Computed values

fluorinated (111) surface of cubic bixbyite In₂O₃, 3.4 F atoms/nm², reaction InI* + F* + HI(g) → InI2* + HF(g) at a top In atom (originally bonded to 3 O and 3 F), periodic surface cell, 1.78 nm² in area | r2SCAN+rVV10 (remark: not checked against measurements; a state may be metastable) | ligand-uptake reaction energy: -0.37 eV